Calculated properties

## Ga₂InMg (space group Cmcm)
r2SCAN results
Mg-site V_zz: -0.58 ×10²¹ V/m²
asymmetry parameter of the electric field gradient at Mg: 1
magnitude of C_Q(Mg): 2.78 MHz
Mg NQR frequency ν_NQR (highest line): 0.737 MHz
In-site V_zz: -3.22 ×10²¹ V/m²
asymmetry parameter of the electric field gradient at In: 0.31

## TiCdGdSbO₇ (space group Imma)
r2SCAN results
VB1–VB2 splitting in the spin channel of the VBM: 0.01 eV